CrMgRbF6 (P312) by DFT-PBEsol -> frequency of the lowest Γ-point optical mode (negative values denote imaginary frequencies) 78.98 cm-1